[collision-limit rate theory on PW6B95-D3(BJ)//ωB97X-D3(BJ)] the gas-phase ligand exchange ZrCl4 + In(CH3)3 → Zr(CH3)Cl3 + In(CH3)2Cl (remark: not checked against measurements; no saddle was found, and the real rate may be far lower): log10 of an upper bound on the rate constant in cm³ molecule⁻¹ s⁻¹ (100 °C, high-pressure limit) = -12.2, log10 of an upper bound on the rate constant in cm³ molecule⁻¹ s⁻¹ (200 °C, high-pressure limit) = -11.5, log10 of an upper bound on the rate constant in cm³ molecule⁻¹ s⁻¹ (300 °C, high-pressure limit) = -11.0, log10 of an upper bound on the rate constant in cm³ molecule⁻¹ s⁻¹ (400 °C, high-pressure limit) = -10.6
[collision-limit rate theory on r2SCAN-D4//ωB97X-D3(BJ)] gas-phase ligand exchange between ZrH2Cl2 and AlH3 to form ZrH3Cl and AlH2Cl (remark: not checked against measurements; no saddle was found, and the real rate may be far lower; the pair may be trapped as a complex): log10 of an upper bound on the rate constant in cm³ molecule⁻¹ s⁻¹ (100 °C, high-pressure limit) = -17.2, log10 of an upper bound on the rate constant in cm³ molecule⁻¹ s⁻¹ (200 °C, high-pressure limit) = -15.4, log10 of an upper bound on the rate constant in cm³ molecule⁻¹ s⁻¹ (300 °C, high-pressure limit) = -14.2, log10 of an upper bound on the rate constant in cm³ molecule⁻¹ s⁻¹ (400 °C, high-pressure limit) = -13.3
[collision-limit rate theory on PW6B95-D3(BJ)//ωB97X-D3(BJ)] gas-phase Rh(acac)(cod) + H2O2 → Rh(OOH)(cod) + Hacac, Hacac: acetylacetone (enol), acac: acetylacetonate, cod: 1,5-cyclooctadiene (remark: the same calculation in ωB97M-V missed its lab check on rates; no saddle was found, and the real rate may be far lower; a second search found a slower path, over a saddle): log10 of an upper bound on the rate constant in cm³ molecule⁻¹ s⁻¹ (100 °C, high-pressure limit) = -21.1, log10 of an upper bound on the rate constant in cm³ molecule⁻¹ s⁻¹ (200 °C, high-pressure limit) = -18.3, log10 of an upper bound on the rate constant in cm³ molecule⁻¹ s⁻¹ (300 °C, high-pressure limit) = -16.4, log10 of an upper bound on the rate constant in cm³ molecule⁻¹ s⁻¹ (400 °C, high-pressure limit) = -15.1
[collision-limit rate theory on ωB97M-V//ωB97X-D3(BJ)] gas-phase ligand exchange between Hf(CH3O)4 and Zn(C2H5)2 to form Hf(C2H5)(CH3O)3 and Zn(C2H5)(CH3O) (remark: not checked against measurements; no saddle was found, and the real rate may be far lower): log10 of an upper bound on the rate constant in cm³ molecule⁻¹ s⁻¹ (100 °C, high-pressure limit) = -23.2, log10 of an upper bound on the rate constant in cm³ molecule⁻¹ s⁻¹ (200 °C, high-pressure limit) = -19.9, log10 of an upper bound on the rate constant in cm³ molecule⁻¹ s⁻¹ (300 °C, high-pressure limit) = -17.8, log10 of an upper bound on the rate constant in cm³ molecule⁻¹ s⁻¹ (400 °C, high-pressure limit) = -16.3
[collision-limit rate theory on PW6B95-D3(BJ)//ωB97X-D3(BJ)] gas-phase reaction of ZnCl2 with (CH3)3CNH2 giving Zn((CH3)3CNH)Cl and HCl (remark: the same calculation in ωB97M-V missed its lab check on rates; no saddle was found, and the real rate may be far lower): log10 of an upper bound on the rate constant in cm³ molecule⁻¹ s⁻¹ (100 °C, high-pressure limit) = -23.6, log10 of an upper bound on the rate constant in cm³ molecule⁻¹ s⁻¹ (200 °C, high-pressure limit) = -20.6, log10 of an upper bound on the rate constant in cm³ molecule⁻¹ s⁻¹ (300 °C, high-pressure limit) = -18.6, log10 of an upper bound on the rate constant in cm³ molecule⁻¹ s⁻¹ (400 °C, high-pressure limit) = -17.2
[collision-limit rate theory on PW6B95-D3(BJ)//ωB97X-D3(BJ)] gas-phase ligand exchange between TiH3Cl and BH3 to form TiH4 and BH2Cl (remark: not checked against measurements; no saddle was found, and the real rate may be far lower; the pair may be trapped as a complex): log10 of an upper bound on the rate constant in cm³ molecule⁻¹ s⁻¹ (100 °C, high-pressure limit) = -25.5, log10 of an upper bound on the rate constant in cm³ molecule⁻¹ s⁻¹ (200 °C, high-pressure limit) = -22.0, log10 of an upper bound on the rate constant in cm³ molecule⁻¹ s⁻¹ (300 °C, high-pressure limit) = -19.8, log10 of an upper bound on the rate constant in cm³ molecule⁻¹ s⁻¹ (400 °C, high-pressure limit) = -18.2
[collision-limit rate theory on r2SCAN-D4//ωB97X-D3(BJ)] gas-phase silylation reaction YCl3 + SiHCl3 → Y(SiCl3)Cl2 + HCl (remark: not checked against measurements; no saddle was found, and the real rate may be far lower; a species has a lower isomer; an atom bridges the metal and another atom in the product): log10 of an upper bound on the rate constant in cm³ molecule⁻¹ s⁻¹ (100 °C, high-pressure limit) = -31.1, log10 of an upper bound on the rate constant in cm³ molecule⁻¹ s⁻¹ (200 °C, high-pressure limit) = -26.6, log10 of an upper bound on the rate constant in cm³ molecule⁻¹ s⁻¹ (300 °C, high-pressure limit) = -23.7, log10 of an upper bound on the rate constant in cm³ molecule⁻¹ s⁻¹ (400 °C, high-pressure limit) = -21.6
[collision-limit rate theory on PW6B95-D3(BJ)//ωB97X-D3(BJ)] protonolysis reaction YCl3(g) + H2O2(g) → Y(OOH)Cl2(g) + HCl(g) (remark: the same calculation in ωB97M-V missed its lab check on rates; no saddle was found, and the real rate may be far lower): log10 of an upper bound on the rate constant in cm³ molecule⁻¹ s⁻¹ (100 °C, high-pressure limit) = -10.4, log10 of an upper bound on the rate constant in cm³ molecule⁻¹ s⁻¹ (200 °C, high-pressure limit) = -10.2, log10 of an upper bound on the rate constant in cm³ molecule⁻¹ s⁻¹ (300 °C, high-pressure limit) = -10.1, log10 of an upper bound on the rate constant in cm³ molecule⁻¹ s⁻¹ (400 °C, high-pressure limit) = -10.0
[collision-limit rate theory on ωB97M-V//ωB97X-D3(BJ)] gas-phase ligand exchange between Zr(CH3)Cl3 and Al(CH3)3 to form Zr(CH3)2Cl2 and Al(CH3)2Cl (remark: not checked against measurements; no saddle was found, and the real rate may be far lower): log10 of an upper bound on the rate constant in cm³ molecule⁻¹ s⁻¹ (100 °C, high-pressure limit) = -12.0, log10 of an upper bound on the rate constant in cm³ molecule⁻¹ s⁻¹ (200 °C, high-pressure limit) = -11.2, log10 of an upper bound on the rate constant in cm³ molecule⁻¹ s⁻¹ (300 °C, high-pressure limit) = -10.7, log10 of an upper bound on the rate constant in cm³ molecule⁻¹ s⁻¹ (400 °C, high-pressure limit) = -10.4
[collision-limit rate theory on ωB97M-V//ωB97X-D3(BJ)] gas-phase ligand exchange Rh(hfac)(CO)2 + SiH3N(CH3)2 → Rh(N(CH3)2)(CO)2 + SiH3OC(CF3)(CHC(CF3)(O)), hfac: hexafluoroacetylacetonate (remark: not checked against measurements; no saddle was found, and the real rate may be far lower): log10 of an upper bound on the rate constant in cm³ molecule⁻¹ s⁻¹ (100 °C, high-pressure limit) = -29.9, log10 of an upper bound on the rate constant in cm³ molecule⁻¹ s⁻¹ (200 °C, high-pressure limit) = -25.3, log10 of an upper bound on the rate constant in cm³ molecule⁻¹ s⁻¹ (300 °C, high-pressure limit) = -22.3, log10 of an upper bound on the rate constant in cm³ molecule⁻¹ s⁻¹ (400 °C, high-pressure limit) = -20.2
[collision-limit rate theory on r2SCAN-D4//ωB97X-D3(BJ)] the gas-phase abstraction Al(CH3)2Cl + GeH3 → Al(CH3)2 + GeH3Cl (remark: no saddle was found, and the real rate may be far lower): log10 of an upper bound on the rate constant in cm³ molecule⁻¹ s⁻¹ (100 °C, high-pressure limit) = -24.4, log10 of an upper bound on the rate constant in cm³ molecule⁻¹ s⁻¹ (200 °C, high-pressure limit) = -21.2, log10 of an upper bound on the rate constant in cm³ molecule⁻¹ s⁻¹ (300 °C, high-pressure limit) = -19.1, log10 of an upper bound on the rate constant in cm³ molecule⁻¹ s⁻¹ (400 °C, high-pressure limit) = -17.7
[collision-limit rate theory on CCSD(T)//ωB97X-D3(BJ)] gas-phase ligand exchange between HfHCl3 and BH3 to form HfH2Cl2 and BH2Cl (remark: not checked against measurements; no saddle was found, and the real rate may be far lower; the pair may be trapped as a complex): log10 of an upper bound on the rate constant in cm³ molecule⁻¹ s⁻¹ (100 °C, high-pressure limit) = -24.7, log10 of an upper bound on the rate constant in cm³ molecule⁻¹ s⁻¹ (200 °C, high-pressure limit) = -21.2, log10 of an upper bound on the rate constant in cm³ molecule⁻¹ s⁻¹ (300 °C, high-pressure limit) = -18.9, log10 of an upper bound on the rate constant in cm³ molecule⁻¹ s⁻¹ (400 °C, high-pressure limit) = -17.2